Calculated properties

[MS0] Y2Se3 (R-3c), (10-11) surface, 5.9 Å film (remark: doubtful: it includes the strain energy of another functional's geometry): surface formation energy = 0.57 J m⁻²
[HSE] BaMnCO3F2 (#176), chlorine substitutional on oxygen (Cl(O)), 1 in 18: c-axis lattice parameter = 10.12 Å, average distance from the dopant site to its nearest neighbor = 2.406 Å, per-atom volume change ΔV/V_0 = 7.510 %
[SCAN] CuAu-type LiBi, germanium substitutional on bismuth (Ge(Bi)), 1 in 16: electronic DOS in a window of about ±0.4 eV centered on the Fermi energy = 0.331 states/eV per atom
[vdW-DF2] CuFeCoGe2 (Pmma): formation energy from the elements = 0.05 eV/atom
[LDA] YTiNbIr2 (#119), (100) face, 4.3 Å film: workfunction = 4.16 eV
[vdW-DF3-opt2] BaSrZnAl (#160), (11-20) face, 8.9 Å film: electronic DOS in a window of about ±0.2 eV centered on the Fermi energy = 1.228 states/eV per atom
[GGA-PBEsol] KSnBr3 (#63): polycrystalline transverse sound velocity = 1.345 km s⁻¹, θ_D from the mean sound velocity = 140.2 K
[GGA-PBEsol] ordered Mg0.5Cd0.5S0.75Te0.25 (#160), (11-20) face, 8.4 Å film: ionization energy = 5.78 eV